First-principles data

At the r²SCAN + SOC level, conduction-band electrons in CdGeO3 ilmenite shows a 300 K Seebeck coefficient when doped to 1e+18 carriers per cubic centimeter of -305 μV/K, a 300 K Seebeck coefficient when doped to 1e+19 carriers per cubic centimeter of -129 μV/K and a 300 K Seebeck coefficient when doped to 1e+20 carriers per cubic centimeter of -34 μV/K.
According to DFT (r2SCAN), Nb3Mo5 (Im-3m, #229) has an electron–phonon coupling constant λ of 0.26, a partial λ of the lowest three phonon branches relative to λ_tot of 16 %, a superconducting critical temperature Tc of 0.00 K, an anisotropic superconducting transition temperature of 0.00 K, an electronic specific heat coefficient γ including electron-phonon enhancement of 12 mJ/(K² mol of formula units) and an electronic density of states N(EF) for both spin directions of 0.50 per eV per atom.